Computed values

Calculations on HfZrTaS6 (Cm) with HSE06+D3(BJ) yield a DOS near E<sub>F</sub> (about ±0.2 eV) of 0.212 states/eV per atom.